formula & symmetry & case & functional & remark & result \\
\hline
RuSi & Pm-3m & Li on Ru's site & optB86b-vdW on r²SCAN geometries & not checked against measurements & Li impurity formation energy, referenced to bulk Li and bulk Ru 1.59 eV \\
extra Y atom in OSG (SiCOH) in which one quarter of the bridges are CH2 & - & charge +2, Fermi level at mid-gap, mean over cells' lowest sites & HSE06 on r²SCAN geometries & not checked against measurements; the glass is a bond-switching model & solution energy relative to an isolated Y atom -2.97 eV \\
extra Mn atom in OSG (SiCOH) in which one quarter of the bridges are CH2 & - & charge +2, Fermi level at mid-gap, mean over cells' lowest sites & DFT-r2SCAN & not checked against measurements; the glass is a bond-switching model & E_sol vs. bulk Mn 3.32 eV; solution energy relative to an isolated Mn atom 0.10 eV \\
RhAl & No. 221 & Si substitutional on Al & RPBE on r²SCAN geometries & not checked against measurements & Si impurity formation energy, referenced to bulk Si and bulk Al 1.01 eV \\
Ti2CN & No. 141 & Pd substitutional on Ti, an ordered alloy & optB86b-vdW on r²SCAN geometries & not checked against measurements & Pd impurity formation energy, referenced to bulk Pd and bulk Ti 6.07 eV \\
Ni2Al3 & No. 164 & Sc substitutional on Ni, rich limits set by the pure elements or spontaneous vacancies, ignoring other compounds & PBEsol on r²SCAN geometries & not checked against measurements; may not be converged with the cell's size & Sc impurity formation energy in the Ni-rich limit, referenced to bulk Sc 3.31 eV; Sc impurity formation energy in the Al-rich limit, referenced to bulk Sc 1.76 eV \\
Ti2N & No. 136 & S bound to the Ti vacancy, S next to 5 Ti and 4 N, including the vacancy's formation, S taken from H2S with release of H2, removed Ti referred to the pure element & r²SCAN+rVV10 on rescaled r²SCAN geometries & not checked against measurements & energy of solution ΔE_sol (ZPE not included) 2.42 eV; E_sol incl. r2SCAN ZPE 2.35 eV \\
RuTi & No. 221 & Zn substitutional on Ru, rich limits set by the pure elements or spontaneous vacancies, ignoring other compounds & RPBE on r²SCAN geometries & not checked against measurements & Zn impurity formation energy in the Ru-rich limit, referenced to bulk Zn 1.36 eV; Zn impurity formation energy in the Ti-rich limit, referenced to bulk Zn -0.12 eV \\
Mo3Si & No. 223 & K substitutional on Si & PBEsol on r²SCAN geometries & not checked against measurements & K impurity formation energy, referenced to bulk K and bulk Si 8.92 eV \\
WC & P-6m2 & interstitial Cl, most stable site, Cl takes a site of C and pushes that atom out, Cl next to 6 W and 9 C, host C displaced off the lattice sites, Cl taken from HCl with release of H2 & DFT-r2SCAN & not checked against measurements; the small cell strains the interstitial, raising its energy & energy of solution ΔE_sol (ZPE not included) 9.54 eV; solution energy E_sol including zero-point energy 9.57 eV \\
TiB2 & No. 191 & Hf substitutional on Ti, rich limits set by the pure elements or spontaneous vacancies, ignoring other compounds & PBEsol on r²SCAN geometries & not checked against measurements; may not be converged with the cell's size & Hf impurity formation energy in the Ti-rich limit, referenced to bulk Hf 0.50 eV; Hf impurity formation energy in the B-rich limit, referenced to bulk Hf -2.88 eV \\
Ta4N5 & No. 87 & Mo substitutional on Ta & RPBE on r²SCAN geometries & not checked against measurements & Mo impurity formation energy, referenced to bulk Mo and bulk Ta 1.67 eV \\
Ti2AlN & No. 194 & Ir interstitial & RPBE on r²SCAN geometries & not checked against measurements & E_sol(Ir) vs. bulk Ir 0.75 eV \\
MoC & No. 187 & Be substitutional on Mo & PBEsol on r²SCAN geometries & not checked against measurements & Be impurity formation energy, referenced to bulk Be and bulk Mo 4.20 eV \\
extra lanthanum atom in a low-density model of amorphous SiO2 & - & charge +1, Fermi level at mid-gap, mean over cells' lowest sites & DFT-r2SCAN & not checked against measurements; the glass is a bond-switching model & E_sol vs. bulk La -1.33 eV; solution energy relative to an isolated La atom -5.26 eV \\
Hf & No. 194 & Be on a lattice site & RPBE on r²SCAN geometries & not checked against measurements & E_sol(Be) vs. bulk Be 0.91 eV \\
NbAl3 & No. 139 & S bound to the Al vacancy, the lowest of the inequivalent Al sites, S next to 4 Nb and 8 Al, including the vacancy's formation, S taken from S2 gas, removed Al referred to the pure element & PBEsol on rescaled r²SCAN geometries & not checked against measurements & energy of solution ΔE_sol (ZPE not included) 0.68 eV; E_sol incl. r2SCAN ZPE 0.70 eV \\
TiSi2 & No. 70 & Cd substitutional on Ti & PBEsol on r²SCAN geometries & not checked against measurements & Cd impurity formation energy, referenced to bulk Cd and bulk Ti 4.05 eV \\
interstitial P in amorphous Ru37Ta37N26 & - & relaxed from the largest voids, mean over sites & DFT-r2SCAN & not checked against measurements; a learned potential made the glass & E_sol vs. bulk P -0.23 eV \\
non-crystalline Sc2O3 & - & one Ar atom, at one cell's lowest site, centred 2.06 Å from the nearest atom of the undisturbed glass, closest contact Ar to O 2.53 Å & rev-vdW-DF2 on r²SCAN+rVV10 geometries & not checked against measurements; a learned potential made the glass; bonds of the glass change & insertion energy (from the gas phase, negative when bound) 2.39 eV \\
Ta2AlC & No. 194 & Sb substitutional on C & optB86b-vdW on r²SCAN geometries & not checked against measurements & dissolution energy of Sb with bulk Sb and diamond as reference states 8.73 eV \\
interstitial La in amorphous SnO2 & - & charge +3, Fermi level at mid-gap, mean over cells' lowest sites & DD-PBE0 on r²SCAN geometries & not checked against measurements; a learned potential made the glass & solution energy relative to an isolated La atom -14.60 eV \\
interstitial W in amorphous HfO2 & - & charge +5, Fermi level at mid-gap, mean over cells' lowest sites & DD-PBE0 on r²SCAN geometries & not checked against measurements; a learned potential made the glass & solution energy relative to an isolated W atom -7.13 eV \\
Cu & No. 225 & Sb on a lattice site & RPBE on r²SCAN geometries & not checked against measurements & E_sol(Sb) vs. bulk Sb 0.75 eV \\
MoN & Pnma & Os on Mo's site, rich limits set by the pure elements or spontaneous vacancies, ignoring other compounds & DFT-r2SCAN & not checked against measurements; the perfect host can distort, which makes this less sure & Os impurity formation energy in the Mo-rich limit, referenced to bulk Os 2.57 eV; Os impurity formation energy in the N-rich limit, referenced to bulk Os 1.54 eV \\
non-crystalline Na2Si2O5 & - & one H2O molecule, at one cell's lowest site, centred 2.28 Å from the nearest atom of the undisturbed glass, closest contact H to O 1.58 Å & rev-vdW-DF2 on r²SCAN+rVV10 geometries & not checked against measurements; a learned potential made the glass; bonds of the glass change; for the intact gas, which may also react with the glass & insertion energy (from the gas phase, negative when bound) -1.01 eV \\
TiN & Fm-3m & Be on N's site & optB86b-vdW on r²SCAN geometries & not checked against measurements & heat of solution of beryllium (references: bulk Be, N2) 5.09 eV \\
interstitial Ni in amorphous ZnSnO3 & - & charge +3, Fermi level at mid-gap, mean over cells' lowest sites & DFT-r2SCAN & not checked against measurements; a learned potential made the glass; charge or spin leaves the guest in some cells & E_sol vs. bulk Ni -0.60 eV; solution energy relative to an isolated Ni atom -5.19 eV \\
HfN & Fm-3m & Mg on Hf's site, rich limits set by the pure elements or spontaneous vacancies, ignoring other compounds & DFT-r2SCAN & not checked against measurements & Mg impurity formation energy in the Hf-rich limit, referenced to bulk Mg 0.15 eV; Mg impurity formation energy in the N-rich limit, referenced to bulk Mg -0.74 eV \\
IrO2 & No. 136 & Be substitutional on O & PBEsol on r²SCAN geometries & not checked against measurements & heat of solution of beryllium (references: bulk Be, O2) 2.06 eV \\
Ta & No. 136 & Zn on a lattice site, the lowest of the inequivalent sites & RPBE on r²SCAN geometries & not checked against measurements & E_sol(Zn) vs. bulk Zn 0.11 eV \\
interstitial Hf in amorphous Ti47N33O20 & - & relaxed from the largest voids, mean over sites & RPBE on r²SCAN geometries & not checked against measurements; a learned potential made the glass & E_sol vs. bulk Hf -0.24 eV \\